[PBEsol] Re₁₈SeN₅ in No. 3, mid pair: minimum Se–Se separation = 4.919 Å